First-principles data

formula	symmetry	system	functional	result
SnSi4Ge5	I-4m2	+2% uniaxial strain along [001], other dimensions held	GFN1-xTB (tight binding)	energy relative to the unstrained cell 3.077 meV/atom; uniaxial stress, positive in tension 2.038 GPa
In₃GaS₄	-	sheet, +1% biaxial strain in its plane	DFT-PBEsol	energy relative to the unstrained cell 1.163 meV/atom; mean in-plane stress, positive in tension 0.838 N/m
CoFe	C2/m	+4.5% uniaxial strain along [010], other dimensions held	SevenNet-0 (machine-learned potential)	energy relative to the unstrained cell 21.58 meV/atom; uniaxial stress, positive in tension 13.17 GPa
TaNbO5	Pm	-0.8% biaxial strain in the (001) plane	DFT-PBEsol	energy relative to the unstrained cell 2.310 meV/atom; mean in-plane stress, positive in tension -3.256 GPa
W₃MoSe₄Te₄	Cm	+1.6% biaxial strain in the (100) plane, other dimensions held	PBE+D3(BJ)	energy relative to the unstrained cell 6.167 meV/atom; mean in-plane stress, positive in tension 2.917 GPa
Cu₅NiSn₂	Pmm2	+1.6% uniaxial strain along [010], other dimensions held	SevenNet-0 (machine-learned potential)	energy relative to the unstrained cell 1.694 meV/atom; uniaxial stress, positive in tension 2.317 GPa
Ca2PbF6	P-3m1	-0.5% biaxial strain in the (11-20) plane	SevenNet-0 (machine-learned potential)	energy relative to the unstrained cell 0.251 meV/atom; mean in-plane stress, positive in tension -0.534 GPa
In3GaSe2S2	P3m1	-2% biaxial strain in the (0001) plane	r2SCAN+rVV10	energy relative to the unstrained cell 7.305 meV/atom; mean in-plane stress, positive in tension -2.200 GPa
K3TaNb2O9	Cmmm	+0.5% uniaxial strain along [010]	PET-OMat-S+D3(BJ) (machine-learned potential)	energy relative to the unstrained cell 0.265 meV/atom; uniaxial stress, positive in tension 1.290 GPa
AlInGa6Sb8	F-43m	+3% biaxial strain in the (110) plane, other dimensions held	DFT-r2SCAN	energy relative to the unstrained cell 19.39 meV/atom; mean in-plane stress, positive in tension 3.283 GPa
Na₃FeO₄	Pmn2₁	+1.6% biaxial strain in the (001) plane	MACE-MPA-0 (machine-learned potential)	energy relative to the unstrained cell 1.481 meV/atom; mean in-plane stress, positive in tension 1.092 GPa
MoSeS	P3̄m1	-1.5% uniaxial strain along [11-20]	rev-vdW-DF2	energy relative to the unstrained cell 2.750 meV/atom; uniaxial stress, positive in tension -2.986 GPa
CuSbS₂	Pnma	-0.5% uniaxial strain along [001]	DFT-PBEsol	energy relative to the unstrained cell 0.131 meV/atom; uniaxial stress, positive in tension -0.363 GPa
Hg2SSe	P3m1	+2.4% biaxial strain in the (0001) plane	DFT-PBEsol	energy relative to the unstrained cell 7.879 meV/atom; mean in-plane stress, positive in tension 2.036 GPa
Zr₂GeSiO₈	P4̄m2	+1.5% biaxial strain in the (100) plane	PET-OMat-S (machine-learned potential)	energy relative to the unstrained cell 3.537 meV/atom; mean in-plane stress, positive in tension 1.572 GPa
CsAuBr2Cl	Cm	+1.12% shear strain between [100] and [010]	DFT-PBEsol	energy relative to the unstrained cell 0.056 meV/atom; shear stress 0.054 GPa
HfSn3S7Se	Pm	+2% uniaxial strain along [100], other dimensions held	PBE+D3(BJ)	energy relative to the unstrained cell 3.082 meV/atom; uniaxial stress, positive in tension 2.204 GPa
3R-CuInO₂	-	+1% biaxial strain in the (10-10) plane, other dimensions held	DFT-PBEsol	energy relative to the unstrained cell 2.829 meV/atom; mean in-plane stress, positive in tension 3.470 GPa
kappa-Fe₃AlC	-	+1.5% uniaxial strain along [001]	PET-OMat-S (machine-learned potential)	energy relative to the unstrained cell 2.834 meV/atom; uniaxial stress, positive in tension 5.724 GPa
Co₅Ni	P2/m	-0.75% biaxial strain in the (001) plane	CHGNet 0.3.0 (machine-learned potential)	energy relative to the unstrained cell 1.068 meV/atom; mean in-plane stress, positive in tension -2.052 GPa
CdInAlO₄	Imma	-1.2% biaxial strain in the (001) plane	PET-OMat-S (machine-learned potential)	energy relative to the unstrained cell 1.860 meV/atom; mean in-plane stress, positive in tension -1.966 GPa
GaAlO₃	Cm	+1.5% biaxial strain in the (001) plane	DFT-PBEsol	energy relative to the unstrained cell 4.608 meV/atom; mean in-plane stress, positive in tension 5.253 GPa
Cd₂ZnS₂Se	I4̄m2	-0.5% biaxial strain in the (001) plane	DFT (LDA)	energy relative to the unstrained cell 0.210 meV/atom; mean in-plane stress, positive in tension -0.292 GPa
wurtzite AlN	-	+2.25% shear strain between [1-100] and [0001]	WC	energy relative to the unstrained cell 1.845 meV/atom; shear stress 2.494 GPa